Computed values

InNbS4 in P-6m2, +2% uniaxial strain along [11-20]; PBE+D3(BJ); density of states within about 0.2 eV of the Fermi level 1.008 states/eV per atom; energy relative to the unstrained cell 1.673 meV/atom; uniaxial stress, positive in tension 1.341 GPa
VPb$_{2}$LuO$_{6}$ in P4/mmm; GGA-PBEsol; density of states within about 0.2 eV of the Fermi level 0.165 states/eV per atom
NiPtGeSi in Pm, P = 7.5 GPa; DFT-LDA; density of states within about 0.2 eV of the Fermi level 0.253 states/eV per atom
CuBiO2 in P4mm, at 2 GPa; GGA-PBE; density of states within about 0.2 eV of the Fermi level 0.195 states/eV per atom; mean Fermi velocity 5.121 10⁵ m/s
BiFeLaKO$_{6}$ in F$\bar{4}$3m; GGA-PBEsol (remark: doubtful); density of states within about 0.2 eV of the Fermi level 0.286 states/eV per atom; spin polarisation near the Fermi level -82.49 %
hexagonal titanium diboride; RPBE; density of states within about 0.2 eV of the Fermi level 0.127 states/eV per atom
TiAl in P-6m2; GGA-PBE; density of states within about 0.2 eV of the Fermi level 1.248 states/eV per atom; mean Fermi velocity 2.943 10⁵ m/s
FePd in R-3m; GGA-PBEsol; density of states within about 0.2 eV of the Fermi level 0.938 states/eV per atom; mean Fermi velocity 3.642 10⁵ m/s; spin polarisation near the Fermi level -68.91 %; largest spin moment on one atom 2.966 μB; vs measured: FePd (CuAu (L1_0) type, ordered, P4/mmm): ordered moment 2.9 μB (for Fe, extrapolated to 0 K, neutron diffraction and magnetization)
Ni2SSe in P4mm; r²SCAN; density of states within about 0.2 eV of the Fermi level 1.104 states/eV per atom; mean Fermi velocity 3.317 10⁵ m/s
CdTe (cadmium telluride) in P6$_{3}$/mmc; PBE+D3(BJ); density of states within about 0.2 eV of the Fermi level 0.205 states/eV per atom; mean Fermi velocity 4.813 10⁵ m/s; energy relative to the wurtzite structure 103.5 meV/atom
TiSTe in P-3m1; GGA-PBE; density of states within about 0.2 eV of the Fermi level 0.553 states/eV per atom
TiNbCl6 in Fm-3m, at 2 GPa; WC; density of states within about 0.2 eV of the Fermi level 0.568 states/eV per atom
Cu2Sb-type MnAlGe in P4/nmm, -3% uniaxial strain along [001]; GGA-PBEsol; density of states within about 0.2 eV of the Fermi level 0.607 states/eV per atom; spin polarisation near the Fermi level -63.54 %; largest spin moment on one atom 1.656 μB; energy relative to the unstrained cell 9.828 meV/atom; uniaxial stress, positive in tension -7.166 GPa; vs measured: unstrained MnAlGe (Cu2Sb type, P4/nmm): ordered moment 1.7 μB (for Mn, M(I) site)
Zr$_{2}$HfSe$_{6}$ in P$\bar{3}$m1; r²SCAN (remark: doubtful); density of states within about 0.2 eV of the Fermi level 0.159 states/eV per atom
Cu (copper) in Fm$\bar{3}$m; vdW-DF-cx; density of states within about 0.2 eV of the Fermi level 0.289 states/eV per atom; mean Fermi velocity 11.29 10⁵ m/s; shear modulus (Hill average) 66.19 GPa; Young's modulus (Hill average) 176.1 GPa; elastic constant C11 217.5 GPa; elastic constant C12 150.9 GPa; vs measured: shear modulus 44 GPa (approximate value), Young's modulus 125 GPa (fcc, 298 K), C11 168.4 GPa (fcc), C12 121 GPa (fcc, single crystal)
Ta$_{3}$BC$_{2}$ in I4/mmm, P = 16 GPa; TPSS; density of states within about 0.2 eV of the Fermi level 0.308 states/eV per atom
Bi$_{2}$AuSb$_{2}$ in Aea2, at the lattice parameters of AuSn$_{2}$Sb$_{2}$; PBEsol+D3(BJ) (remark: doubtful); density of states within about 0.2 eV of the Fermi level 0.472 states/eV per atom
SnCuO$_{2}$, freestanding sheet, ε$_{biax}$ = -1.5% in plane; GGA-PBE (remark: doubtful); density of states within about 0.2 eV of the Fermi level 0.237 states/eV per atom; mean in-plane stress, positive in tension -1.706 N/m
Mo$_{4}$Ru in I4/mmm; GGA-PBE; density of states within about 0.2 eV of the Fermi level 0.850 states/eV per atom
InBSb2 in R3m; revPBE; density of states within about 0.2 eV of the Fermi level 0.207 states/eV per atom; mean Fermi velocity 4.498 10⁵ m/s
Sc$_{3}$NSe$_{3}$ in P$\bar{6}$2m, +3% [11$\bar{2}$0] uniaxial strain; GGA-PBEsol; density of states within about 0.2 eV of the Fermi level 0.059 states/eV per atom; energy relative to the unstrained cell 5.259 meV/atom; uniaxial stress, positive in tension 2.944 GPa
Al$_{2}$RuBiO$_{6}$ in R3; GGA-PBEsol; density of states within about 0.2 eV of the Fermi level 0.429 states/eV per atom; spin polarisation near the Fermi level -93.98 %; largest spin moment on one atom 0.794 μB
AlCu in Pm$\bar{3}$m, at the lattice parameters of RhAl; WC; density of states within about 0.2 eV of the Fermi level 0.318 states/eV per atom; mean Fermi velocity 8.923 10⁵ m/s
Ti$_{3}$CN$_{2}$ in P$\bar{3}$m1, (0001) plane strained biaxially by +1%; DFT-LDA; density of states within about 0.2 eV of the Fermi level 0.379 states/eV per atom; energy relative to the unstrained cell 3.382 meV/atom; mean in-plane stress, positive in tension 6.093 GPa
IrRuGeSi in P4mm, (001) in-plane biaxial strain of +1%, no out-of-plane cell relaxation; r²SCAN; density of states within about 0.2 eV of the Fermi level 0.459 states/eV per atom; mean Fermi velocity 5.061 10⁵ m/s; energy relative to the unstrained cell 4.742 meV/atom; mean in-plane stress, positive in tension 5.191 GPa
NiCo$_{2}$FeB$_{2}$ in Fmm2; TPSS; density of states within about 0.2 eV of the Fermi level 0.947 states/eV per atom; spin polarisation near the Fermi level -52.68 %; largest spin moment on one atom 2.122 μB
Pt5RuGe2Si in Pm, -2% biaxial strain in the (100) plane; RPBE; density of states within about 0.2 eV of the Fermi level 0.567 states/eV per atom
orthorhombic PtSi in Pnma, -0.75% biaxial strain in the (010) plane; r²SCAN; density of states within about 0.2 eV of the Fermi level 0.214 states/eV per atom; energy relative to the unstrained cell 1.186 meV/atom; mean in-plane stress, positive in tension -1.882 GPa
fluorite-type CuAl$_{2}$ in Fm$\bar{3}$m, (111) plane strained biaxially by -0.5%; GGA-PBE; density of states within about 0.2 eV of the Fermi level 0.284 states/eV per atom; mean Fermi velocity 11.28 10⁵ m/s; energy relative to the unstrained cell 0.511 meV/atom; mean in-plane stress, positive in tension -1.004 GPa
Ti$_{5}$CN$_{4}$ in R$\bar{3}$m; GGA-PBE; density of states within about 0.2 eV of the Fermi level 0.382 states/eV per atom
cubic perovskite cadmium titanate in Pm$\bar{3}$m; GGA-PBE; density of states within about 0.2 eV of the Fermi level 0.021 states/eV per atom
Sb (antimony) in P6/mmm; r²SCAN; density of states within about 0.2 eV of the Fermi level 0.534 states/eV per atom; mean Fermi velocity 15.64 10⁵ m/s